Crystal & System & Functional & Remark & Stable charge state with the Fermi level at the VBM of monolayer MoS$_{2}$ [e] & Most stable charge state for E$_{F}$ at the CBM of single-layer MoS$_{2}$ [e] \\
\hline
oxygen-vacancy–nitrogen complex near the interface of amorphous-Al$_{2}$O$_{3}$-capped monolayer MoS$_{2}$ & a-Al$_{2}$O$_{3}$ side of interface 1, d = 1.5 Å & HSE06+D3(BJ) & one site in one model; shallow levels aren't counted; includes a wider rearrangement of the stack; the defect moves or rebonds away from this site; its depth differs with its charge & 2 & -1 \\